DFT results

With r2SCAN meta-GGA, we obtain for ordered Ba0.25Ca0.75Al2 (#160) a compression modulus of 54 GPa.